Computed values

| Formula | Symmetry | Case | Functional | Remark | Result |
|---|---|---|---|---|---|
| hexagonal GST147 | P3̄m1 | Ge-site Ni (NiGe), 1 in every 4 substituted | PBEsol+SOC | doubtful: the moment doesn't fit the electron count, so bands are partly filled on this k-mesh | total magnetic moment per cell 1.737 μB; largest on-site spin moment 0.881 μB; maximum absolute m_orb over all atomic sites 0.056 μB |
| In₃Sb₂(101̄0) surface | P3̄m1 | slab thickness = 12.7 Å | DFT-r2SCAN | doubtful | density of electronic states g(E) within roughly 0.2 eV on either side of the Fermi level 0.312 states/eV per atom |
| Ta5Fe | P4/mmm | (101) surface, 9.1 Å film | DFT-r2SCAN | - | work function Φ 3.69 eV |
| NaLiCaMgBr₆ | R3 | - | DFT-r2SCAN | - | atomic volume 27.5 Å3/atom |